| crystal | space group | case | method | average outward relaxation of the first-neighbor shell around the defect [angstrom] | maximum host-atom displacement [angstrom] |
|---|---|---|---|---|---|
| Hf$_2$Zr$_3$N$_5$ | C2/m | neutral nitrogen vacancy defect (site 3 of 3), periodic cell with 30 atoms | PBEsol | 0.054 | 0.063 |
| CoTe$_2$ | Pnnm | neutral tellurium vacancy defect, periodic cell with 24 atoms | PBEsol | 0.210 | 0.288 |